First-principles data

Within PBEsol ΔSCF on HSE06 geometries, an O atom (bonded to 2 Ga at 1.96 to 2.09 Å, 1 Zn at 1.98 Å and 1 In at 2.08 Å; 2.5 Å from the defect's centre; 3.4 Å into the amorphous InGaZnO4 from the interface) at an O vacancy with 2 N in place of 2 O beside it (charge 0; 2.6 Å into the amorphous InGaZnO4 from the interface) in a stack of amorphous SiO2 on amorphous InGaZnO4 (model 2) (remark: atoms' shifts narrowly missed their lab check; one small model of the interface; includes a wider rearrangement of the stack; atoms move off their sites) is found to have a core-level O 1s binding-energy shift (relative to the same atom without the defect) of 0.44 eV, an initial-state part of the O 1s shift (relative to the same atom without the defect) of 0.61 eV and a final-state (screening) part of the O 1s shift (relative to the same atom without the defect) of -0.17 eV.
Within r²SCAN+rVV10 with HSE06 band edges + a hydrogenic model with r²SCAN's band mass, the Si interstitial in rhombohedral bismuth(III) telluride (space group No. 166) (remark: a lower state may be missing; spin-orbit coupling matters here, and is left out; this method missed its lab check) is found to have a transition level above valence band (+2/+1) of 0.84 eV, a transition level below conduction band (+2/+1) of 0.00 eV, a transition level above valence band (+1/0) of 0.84 eV and a transition level below conduction band (+1/0) of 0.00 eV.
Within r²SCAN + T-matrix and Boltzmann transport, Ir at a substitutional site in germanium-I (-1 charge state, 1 × 10²⁰ defects per cm³, excluding phonon scattering by free carriers) (remark: this method missed its lab check on dopants that give free carriers; rough, as its electronic state depends on the k-points) is found to have a lattice thermal conductivity at 200 K of 24.9 W/(m K), a lattice thermal conductivity at 400 K of 16.9 W/(m K) and a lattice thermal conductivity at 600 K of 12.9 W/(m K).
Within ωB97X-D3(BJ), the gas-phase ligand exchange MoHCp(CO)3 + SiH3N(CH3)2 → Mo(N(CH3)2)Cp(CO)3 + SiH4 is found to have a Mo-N distance (new bond in the first product) of 2.10 Å, a Mo-N Mayer bond order (new bond in the first product) of 0.72, a Hirshfeld charge on the Mo in the first product of 0.40 e, a Si-H distance (new bond in the second product) of 1.48 Å, a Si-H Mayer bond order (new bond in the second product) of 0.96 and a Hirshfeld charge on the Si in the second product of 0.29 e.
antipolar orthorhombic (Pbca) Hf0.5Zr0.5O2 with Mg on 3.12% of the cation sites and W on 3.12% of the cation sites (stress-free, one quasi-random Hf15Zr15MgWO64 cell) was studied in DFT-r2SCAN (remark: not checked against measurements), where its energy relative to the polar Pca21 phase equals -11.7 meV per formula unit.
The reaction O-BCl(OH)* + H2O → O-B(OH)2* + HCl (co-reactant's ligand exchange; following O-H* + BCl3 → O-BCl2* + HCl and then O-BCl2* + H2O → O-BCl(OH)* + HCl; the grafted B is bonded to one O of the surface) on α-cristobalite SiO2(101) slab with 4.9 single Si–OH groups per square nanometer of surface (1.63 nm² supercell) was studied in r²SCAN+rVV10, where its lower bound on the transition state's imaginary frequency equals 334 cm-1.
Ge on Si's site next to Se on Si's site in diamond cubic Si (space group Fd-3m) (net spin 1 μB at charge +1 and 0 μB at charge 0) was studied in DFT-HSE06 (remark: such barriers missed their lab check, and real ones can be far lower), where its Marcus capture barrier (electron capture at charge +1) equals 0.54 eV.
The B–B complex (B_Si–B_Si) in 3C-silicon carbide (space group No. 216) (3C polytype, charge 0, Cs symmetry, local vibrational mode: the 4th highest of 4, mostly of atoms other than the defect's B and B, in a phonon gap) was studied in DFT-r2SCAN (remark: its lab check passed, but had no case like this), where its isotope shift of the harmonic wavenumber (¹⁰B in place of ¹¹B at both of the defect's B) equals 2.3 cm-1.